DFT results

Formula  Space group  Case  Functional  Remark  Formation energy [eV]
tetragonal NbRh₂Ta₅  P4̄m2  Vac_Ta⁰ (site 2 of 2), 32-atom simulation cell, with respect to the elemental phases  BEEF-vdW  doubtful: it includes the strain energy of another functional's geometry  3.01
monoclinic C₇HfNb₂Ta₄  C2/m  Vac_C⁰ (next to 2 Nb and 4 Ta), 28-atom simulation cell, with respect to the elemental phases  GGA-PBEsol  -  0.50